{"formula": "frankdicksonite (BaF2)", "case": "+1.6% uniaxial strain along [111]", "xc": "PET-OMat-S (machine-learned potential)", "strain energy Es [meV/atom]": 1.020, "axial stress under uniaxial loading (tensile positive) [GPa]": 0.986}
{"formula": "MgTiSc2", "sg": "Pmm2", "case": "at 8 GPa", "xc": "DFT (PBEsol)", "electronic DOS in a window of about ±0.2 eV centered on the Fermi energy [states/eV per atom]": 1.481}
{"formula": "WO3", "sg": "No. 129", "xc": "DFT-LDA", "lattice parameter a [Å]": 5.305, "c-axis lattice parameter [Å]": 3.876, "ρ_calc [g/cm³]": 7.057, "avg. NN distance rNN [Å]": 1.829, "shortest center-to-vertex distance in the W coordination polyhedron [Å]": 1.769, "distance from tungsten to the furthest atom in its first coordination sphere [Å]": 2.107, "experimental value": "a = 5.25, c = 3.915 Å (tetragonal, above 700 °C); WO3 (monoclinic, P21/c): density = 7.2 g/cm³"}
{"formula": "SnReS3Se", "sg": "No. 156", "xc": "rev-vdW-DF2", "E_form [eV/atom]": -0.2}
{"formula": "AuAlSeTe", "sg": "No. 156", "case": "at 2 GPa", "xc": "DFT (PBE)", "lattice parameter a [Å]": 4.292, "c-axis lattice parameter [Å]": 6.935, "ρ_calc [g/cm³]": 6.460, "avg. NN distance rNN [Å]": 2.492, "average first-shell bond length around the Al site [Å]": 2.335}
{"formula": "Ta2Nb4AsP5", "sg": "No. 44", "case": "+2% uniaxial strain along [001]", "xc": "r2SCAN meta-GGA", "lattice parameter a [Å]": 3.331, "lattice constant b [Å]": 3.336, "c-axis lattice parameter [Å]": 35.24, "ρ_calc [g/cm³]": 8.172, "avg. NN distance rNN [Å]": 2.549, "shortest center-to-vertex distance in the Ta coordination polyhedron [Å]": 2.532}
{"formula": "InLiO", "sg": "No. 123", "case": "at 5 GPa", "xc": "DFT-LDA", "volume [Å³/atom]": 12}
{"formula": "Ge4SSe3", "sg": "No. 6", "case": "+2% biaxial strain in the (001) plane, other dimensions held", "xc": "rev-vdW-DF2", "theoretical lowest direct bandgap [eV]": 1.040}
{"formula": "GaAlB2N4", "sg": "No. 187", "case": "at 4 GPa", "xc": "PBE+D3(BJ)", "volume strain εV [%]": -9.332}
{"formula": "PdTe2", "sg": "No. 164", "xc": "LAK", "electronic DOS in a window of about ±0.2 eV centered on the Fermi energy [states/eV per atom]": 0.455}
{"formula": "HfSiO4", "sg": "No. 115", "case": "at 5 GPa", "xc": "DFT (PBEsol)", "theoretical E_gap [eV]": 2.2, "experimental value": "HfSiO4 (amorphous) at ambient pressure: band gap = 6.0 eV"}
{"formula": "CdCl2", "sg": "R-3m", "case": "-1% biaxial strain in the (0001) plane", "xc": "PBE+D3(BJ)", "frequency of the lowest Γ-point optical mode (negative values denote imaginary frequencies) [cm^-1]": 124.9, "mean high-frequency relative permittivity": 3.469, "n_avg (long-wavelength limit, mean over directions)": 1.863, "optical anisotropy Δn (ne − no)": -0.172, "experimental value": "unstrained CdCl2 (R-3m): refractive index = 1.714 (at 589 nm, least principal value)"}
{"formula": "LiNbO3-type MgSiO3", "case": "-1.6% uniaxial strain along [1-100]", "xc": "DFT (PBEsol)", "frequency of the lowest Γ-point optical mode (negative values denote imaginary frequencies) [cm^-1]": 273.0}
{"formula": "SrCaNi2O4", "sg": "No. 47", "xc": "r2SCAN meta-GGA", "magnetic moment per atom [μB/atom]": 0.0}
{"formula": "NbMo3Si3Ge", "sg": "No. 6", "xc": "PET-OMat-S (machine-learned potential)", "volume [Å³/atom]": 16}
{"formula": "CaTaPd4P4", "sg": "No. 12", "xc": "r2SCAN meta-GGA", "volume [Å³/atom]": 17}
{"formula": "Ga4PAs3", "sg": "No. 8", "xc": "DFT (PBE)", "lattice parameter a [Å]": 13.33, "lattice constant b [Å]": 4.024, "c-axis lattice parameter [Å]": 6.961, "ρ_calc [g/cm³]": 4.829, "avg. NN distance rNN [Å]": 2.437, "β (conventional cell) [°]": 100.1}
{"formula": "half-Heusler ScAuSn", "case": "-1.5% uniaxial strain along [001]", "xc": "CHGNet 0.3.0+D3(BJ) (machine-learned potential)", "strain energy Es [meV/atom]": 0.226, "axial stress under uniaxial loading (tensile positive) [GPa]": -0.281}
{"formula": "TaNSe", "sg": "No. 14", "case": "+1.6% uniaxial strain along [010]", "xc": "PET-MAD-S 1.6 (machine-learned potential)", "volume [Å³/atom]": 15}
{"formula": "Hf5S7Se3", "sg": "No. 156", "xc": "PBE+D3(BJ)", "E_form [eV/atom]": -1.6}
{"formula": "SrSnO3", "sg": "No. 74", "case": "+1.5% biaxial strain in the (001) plane, other dimensions held", "xc": "DFT-LDA", "theoretical E_gap [eV]": 1.3, "experimental value": "unstrained SrSnO3 (perovskite, Pnma): optical gap = 4.06 eV"}
{"formula": "FePtPdNi", "sg": "No. 47", "case": "+2% biaxial strain in the (001) plane", "xc": "EAM (force field)", "volume [Å³/atom]": 13}
{"formula": "Ni3Pd", "sg": "Fm-3m", "case": "at 7.5 GPa", "xc": "DFT (PBE)", "electronic DOS in a window of about ±0.2 eV centered on the Fermi energy [states/eV per atom]": 1.509, "mean Fermi velocity ⟨vF⟩ [10⁵ m/s]": 2.501, "spin polarization around the Fermi energy [%]": -59.61, "largest local magnetic moment (spin contribution) [μB]": 0.628}
{"formula": "GaInAsSb", "sg": "No. 160", "case": "+1.5% uniaxial strain along [0001]", "xc": "DFT-LDA", "frequency of the lowest Γ-point optical mode (negative values denote imaginary frequencies) [cm^-1]": 44.33}
{"formula": "Sc2I3Br3", "sg": "No. 146", "xc": "SevenNet-0+D3(BJ) (machine-learned potential)", "volume [Å³/atom]": 34}
{"formula": "GeSiCSn", "sg": "No. 156", "case": "-1.6% uniaxial strain along [11-20]", "xc": "DFT (PBE)", "lattice parameter a [Å]": 3.749, "c-axis lattice parameter [Å]": 6.253, "ρ_calc [g/cm³]": 5.104, "avg. NN distance rNN [Å]": 2.114, "shortest center-to-vertex distance in the C coordination polyhedron [Å]": 1.918, "distance from carbon to the furthest atom in its first coordination sphere [Å]": 1.918}
{"formula": "InGaSe2", "sg": "P3m1", "case": "-0.75% biaxial strain in the (0001) plane", "xc": "PBE+D3(BJ)", "volume [Å³/atom]": 27}
{"formula": "CdZn4STe4", "sg": "Imm2", "xc": "DFT (PBEsol)", "theoretical E_gap [eV]": 1.0}
{"formula": "Hf3Si3N8", "sg": "No. 6", "case": "on the lattice of Ge3Si3N8", "xc": "DFT (PBEsol)", "avg. NN distance rNN [Å]": 1.818, "average distance from the Hf site to its 4 nearest neighbors [Å]": 1.978}
{"formula": "BaCaNb2O6", "sg": "No. 123", "case": "+5.4% shear strain between [001] and [110]", "xc": "r2SCAN meta-GGA", "avg. NN distance rNN [Å]": 2.165, "shortest center-to-vertex distance in the O coordination polyhedron [Å]": 1.973, "distance from oxygen to the furthest atom in its first coordination sphere [Å]": 2.066}
{"formula": "HfS3", "case": "sheet, +2.4% biaxial strain in its plane", "xc": "HSE06 hybrid DFT", "electron affinity [eV]": 4.5}
{"formula": "LiVS3", "sg": "No. 161", "case": "on the lattice of LiNbS3", "xc": "DFT (PBE)", "avg. NN distance rNN [Å]": 2.254, "average distance from the V site to its 3 nearest neighbors [Å]": 2.166}